According to r2SCAN, intermetallic BaMg5Au3 (Cmcm) has a bulk modulus of 52 GPa.
At the r2SCAN level, a (10-11)-oriented surface of U2Co3Si (uranium cobalt silicide) (P6_3/mmc) shows a surface energy of 2.25 J/m2.
According to HSE06, LiCaBi (Pnma) has a lattice thermal conductivity in its best direction at 300 K by the Boltzmann equation in HSE06 of 3.40 W/(m K).
According to r2SCAN, LuNbC2 (lutetium niobium carbide) (R-3m) has a bulk modulus of 222 GPa.